Calculated properties

Compound & System & Functional & Remark & Minimum harmonic wavenumber among the band's modes [1/cm] & Upper end of the band's harmonic frequency range [1/cm] \\
\hline
bare Si(001)-2×1 & band of the bend of GeH bonded to Ge and two Si (2 modes per cell) at the reacting site after the step Ge2H6(g) → Ge2H5* + H* (at the two atoms of one dimer (bare Ge and bare Ge)), simulation cell of 2.4 nm² & r2SCAN+rVV10 & the product may have lower forms & 551 & 569 \\
(101)-oriented alpha-cristobalite SiO2 with 4.9 Q3 Si-OH surface sites per nm² & band of the rock of CH3 bonded to N (mixed with the antisymmetric N-C stretch of CH3 bonded to N; the 3rd highest in wavenumber of 3 such; 6 modes per cell) at the reacting site after the step B-O-H* + Hf(NMe2)4 → B-O-Hf(NMe2)3* + HNMe2 (earlier: BCl3 binds at O-H and loses Cl as HCl, then H2O replaces the grafted group's Cl with OH, releasing HCl (twice)), simulation cell of 1.6 nm² & r2SCAN+rVV10 & such values missed their lab check in r2SCAN+rVV10; the product may have lower forms & 1073 & 1101 \\
Si0.5Ge0.5(100)-(2×1), with one H on each dimer atom & band of the bend of GeH bonded to three Si (2 modes per cell) at the reacting site before the step Si-H* + Hf(NEtMe)4 → Si-Hf(NEtMe)3* + HNEtMe, 1.2 nm² cell & r2SCAN+rVV10 & one random arrangement of the alloy & 560 & 571 \\
bare Ir(111) & band of the symmetric Ir-N stretch of NH2 bonded to two Ir (2 modes per cell) at the reacting site after the step N2H4 → NH2* + NH2* (N2H4 dissociates at its N-N bond), 1.0 nm² cell & r2SCAN+rVV10 & such values missed their lab check in r2SCAN+rVV10; the product may have lower forms & 532 & 555 \\
Ta(110) with no preadsorbed species & band of the skeletal bend at CH bonded to two C and Ru (the lower in wavenumber of 2 such; 2 modes per cell) at the reacting site after the step RuCp2 → Ru(C5H5)* + C5H5*, simulation cell of 1.2 nm² & r2SCAN+rVV10 & such values missed their lab check in r2SCAN+rVV10; the product may have lower forms & 583 & 587 \\
β-Si3N4(0001) with 6.0 NH2 and 6.0 NH per nm² & band of the C-C stretch of CH3 bonded to C (mixed with the N-C stretch of CH3 bonded to N; the higher in wavenumber of 2 such; 2 modes per cell) at the reacting site before the step N-Hf(NH2)(NEtMe)2* + NH3 → N-Hf(NH2)2(NEtMe)* + HNEtMe (earlier: Hf(NEtMe)4 binds at N-H and loses NEtMe as HNEtMe, then NH3 replaces the grafted group's NEtMe with NH2, releasing HNEtMe), 1.5 nm² cell & r2SCAN+rVV10 & such values missed their lab check in r2SCAN+rVV10 & 1047 & 1065 \\
hydroxylated α-Al2O3(1-102) slab bearing 4.1 terminal and 4.1 bridged OH per square nanometer of surface & band of the rock of CH3 bonded to Si (mixed with the antisymmetric Si-C stretch of CH3 bonded to Si; the 3rd highest in wavenumber of 3 such; 2 modes per cell) at the reacting site after the step O-H* + SiMe3(NMe2) → O-SiMe3* + HNMe2, simulation cell of 1.2 nm² & r2SCAN+rVV10 & such values missed their lab check in r2SCAN+rVV10; the product may have lower forms & 662 & 678 \\
germanium (100)-(2×1) surface with one SH group and one hydrogen atom per dimer and the groups lined up on one side of the row & band of the bend of GeH bonded to three Ge (2 modes per cell) at the reacting site after the step S-H* + MoO2Cl2 → S-MoO2Cl* + HCl, simulation cell of 1.3 nm² & r2SCAN+rVV10 & the product may have lower forms & 546 & 570 \\